Simulation summary

crystal, symmetry, case, method, remark, result, measured
In2ZrI6, R-3, "sheet, 1 layer", r²SCAN+rVV10, -, formation energy -1.03 eV/atom, -
Chevrel-phase Mo₃Te₄, -, "Hf_Mo, 1 in 12", r²SCAN+rVV10+SOC, doubtful: it includes the strain energy of another functional's geometry, substitution energy -0.60 eV, -
Zr₄GaSi(101), P4/mcc, 4.1 Å film, GGA-PBEsol, -, work function 3.76 eV, -
HfTi₂Bi, P2₁/m, -, r²SCAN, -, volume 20.4 Å³/atom, -
ScInS₂(112̄0), P6₃/mmc, 3.7 Å film, HSE, -, calculated band gap 3.10 eV, -
Ta₂Mn₃Si(101̄0), P6₃/mmc, 4.2 Å film, HSE, -, magnetic moment 1.55 μB/atom, -
Sc3InN2, P63/mmc, -, GGA-PBEsol, -, formation energy -1.58 eV/atom, -
LaAgSeTe, R3̄m, -, Hartree-Fock, -, calculated widest gap near the Fermi level 7.830 eV; calculated gap between filled and empty levels 7.830 eV, -
Zr₂Ru₃PdSi₃(010), Amm2, 16.3 Å film, HSE, doubtful: it includes the strain energy of another functional's geometry, surface energy 2.49 J/m2, -
Pd2AgSn4, R-3m, -, r²SCAN, -, lattice constant a 4.388 Å; lattice constant c 27.79 Å; density 8.553 g/cm³; mean distance to the nearest neighbour 2.746 Å; shortest distance between two atoms 2.701 Å, -
IrInO₄, P2/c, -, r²SCAN, -, density of states within about 0.4 eV of the Fermi level 0.693 states/eV per atom, -
Tl₂PdClBr₃(010), Amm2, 15.2 Å film, HISS, -, ionization potential 6.15 eV, -
MgC₂, P4₂/mnm, "Be_Mg, 25% Be", HSE, doubtful: the cell's symmetry or starting geometry may have kept it from a lower structure, lattice constant a 3.814 Å; lattice constant c 4.923 Å; mean distance from the doped site to its 2 nearest neighbours 1.966 Å; change in volume per atom -6.437 %, -
orthorhombic CaZrO3, Pnma, "C substituting for O (3-fold site), 1 in 24", HSE, -, lattice constant a 5.799 Å; lattice constant b 7.996 Å; lattice constant c 5.611 Å; mean distance from the doped site to its 3 nearest neighbours 2.333 Å; change in volume per atom 1.249 %, -
Ti₂C, P6̄2m, -, revTPSS, -, density of states within about 0.4 eV of the Fermi level 0.691 states/eV per atom, -
Rh₄Co, I4/m, "V_Co×, 30-atom cell", BEEF-vdW, -, density of states within about 0.4 eV of the Fermi level 1.417 states/eV per atom; spin polarisation near the Fermi level -3.81 %; net spin moment of the cell 10.88 μB; largest spin moment on one atom 1.683 μB, -
Mn₂GeBr₆, C2/m, -, rMS-RPBEl, "doubtful: differences from other cells or methods may come from unequal k-meshes, smearings or other settings", hole mass (harmonic mean over directions) 1.233 m_e, -
SrAl3Si, I4mm, "Sb substituting for Si, 1 in 5", MS-PBEl, -, density of states within about 0.4 eV of the Fermi level 0.390 states/eV per atom, -
Ni₂AuCuSn₄(101̄0), P3̄m1, 10.5 Å film, GGA-PBEsol, -, surface energy 1.08 J/m2, -
V₅Co₈, R3̄m, -, PET-OMat-S (machine-learned potential), without LO-TO splitting, highest zone-center phonon 414 cm-1, -
RuPt(101̄1), R3̄m, 9.3 Å film, HSE, doubtful: it includes the strain energy of another functional's geometry, surface energy 2.41 J/m2, -
GeO₂(010), Pna2₁, 10.8 Å film, HSE, -, surface energy 1.56 J/m2, -
La₂PtAs₂, P6₃/mmc, "P_As (6-fold site), 1 in 12", r²SCAN, -, substitution energy 0.07 eV, -
Pb₂FeTaO₆, Amm2, "V_Pb×, 30-atom cell", rMS-RPBEl, not the ground state, net spin moment of the cell 13 μB; largest spin moment on one atom 3.978 μB, -
TiCrIr₆, P6̄m2, "Fe_Ir (site 2 of 2), 1 in 18", r²SCAN+rVV10, -, substitution energy 0.54 eV, -
CdSe, C2, -, HSE, doubtful, calculated band gap 0.91 eV, "CdSe (hexagonal, point group 6mm): band gap 1.67 eV (single crystal, 298 K, direct)"
Zr₂TiMo₃N₆, P312, -, GGA-PBEsol, -, density of states within about 0.4 eV of the Fermi level 0.337 states/eV per atom, -
SnPtS2Te2, P3m1, -, vdW-DF3-opt1, -, density of states within about 0.4 eV of the Fermi level 0.299 states/eV per atom, -
Ba₂CPNBr₂, Cm, -, PET-MAD-S 1.6 (machine-learned potential), doubtful: it relaxed to a cell whose proportions differ from the given one's by over 8%, volume 31.0 Å³/atom, -
K2CaSn2S4, C2/m, -, GGA-PBEsol, without LO-TO splitting, highest zone-center phonon 311 cm-1, -
Ti5MnPt6, Immm, "(001) surface, 17.6 Å film", SevenNet-0 (machine-learned potential), -, surface energy 1.38 J/m2, -
BaIrPtGa₂(100), P4/nmm, 6.6 Å film, GGA-PBEsol, doubtful, density of states within about 0.2 eV of the Fermi level 0.502 states/eV per atom, -